First-principles data

At the r2SCAN+rVV10 level, TlLuS2 (space group R-3m) shows a volumetric mass density of 7.49 g/cm3 and a crystal binding energy relative to isolated atoms of 4.96 eV atom⁻¹.
According to GGA-PBE, ZnSrSi2O6 (space group C2/c) has a ΔEf of -2.59 eV atom⁻¹.
According to r2SCAN+U, V3Ba2Rb2F12 (space group R-3m) (remark: the magnetic order is undecided) has a total magnetic moment per atom of 0.00 μB/atom.
According to r²SCAN, BeNa2Cl4 (space group Fddd) has a shear modulus μ of 11 GPa and an elastic modulus (E) of 28 GPa.
According to HSE06, MnCaN2 (space group R-3m) has a computed E_gap of 1.81 eV.
According to r²SCAN, Rb2KFe2S4 (space group Cmcm) has a total magnetic moment per atom of 0.00 μB/atom.
At the GGA-PBE level, V3As2 (space group P4/m) shows a volumetric mass density of 6.87 g/cm3, a signed distance to the hull of all other phases (positive above) of 39 meV/atom, a crystal binding energy relative to isolated atoms of 4.89 eV atom⁻¹ and a D(EF) of 0.61 per eV per atom.
According to r2SCAN+rVV10, TcNa2I6 (space group R-3) has a max. atomic moment of 2.37 μ_B, a spontaneous magnetization of 0.00 T and an energy change from FM to the most stable non-FM ordering of -8 meV per magnetic atom.
At the r²SCAN level, CrMnS2 (space group Pnnm) shows a total magnetic moment per atom of 0.00 μB/atom.
At the r2SCAN+rVV10 level, TaBiCs2O6 (space group Fm-3m) shows a ΔEf of -1.95 eV atom⁻¹.
At the GGA-PBE level, Fe2O2(CO3) (space group Cc) shows a max. atomic moment of 3.23 μ_B, a spontaneous magnetization of 0.00 T and an energy change from FM to the most stable non-FM ordering of -548 meV per magnetic atom.
According to GGA-PBE, Mn2SrSi2 (space group I4/mmm) has a max. atomic moment of 2.03 μ_B, a spontaneous magnetization of 0.00 T, a spin polarization ratio at the Fermi energy (absolute value) of 0.0 % and an energy change from FM to the most stable non-FM ordering of -12 meV per magnetic atom.
According to r2SCAN+U, MoY2Li2O5 (space group P-1) has an atomic volume of 12.7 Å^3/atom.
At the r²SCAN level, RhSc2UC4 (space group Immm) shows a volumetric mass density of 8.01 g/cm3, a signed distance to the hull of all other phases (positive above) of 101 meV/atom, a crystal binding energy relative to isolated atoms of 6.62 eV atom⁻¹ and a D(EF) of 0.38 per eV per atom.
At the HSE06 level, WHgBa2O6 (space group Fm-3m) shows a computed E_gap of 3.86 eV.
At the r²SCAN level, V3CrSe4 (space group P2/m) shows a ΔEf of -0.95 eV atom⁻¹.